With PBEsol, we obtain for the (010) surface of orthorhombic NiGe (space group Pnma) (5.1 Å film) a mean nearest-neighbor separation of 2.304 Å, a distance between the top and bottom atomic planes of the slab of 3.317 Å and a min. internuclear distance of 2.300 Å.
With PBEsol, we obtain for a (111)-oriented slab of Ni3Fe (≈8 Å thick, Ni → Pt substitution at the outermost Ni sites) a mean nearest-neighbor separation of 2.454 Å, a geometric thickness (center to center of the outermost atoms) of 6.426 Å and a minimum distance d_min from a substitution site to any atom in the rest of the slab of 2.469 Å.
With PBE, we obtain for the ZnSiN2 (11-20) surface (space group R3m) (slab thickness = 9.3 Å) a mean nearest-neighbor separation of 1.771 Å, a distance between the top and bottom atomic planes of the slab of 8.517 Å and a min. internuclear distance of 1.645 Å.
With PBEsol, we obtain for the (100) surface of RuAsN (space group Pmn21) (5.7 Å film) a mean nearest-neighbor separation of 1.914 Å, a distance between the top and bottom atomic planes of the slab of 5.264 Å and a min. internuclear distance of 1.823 Å.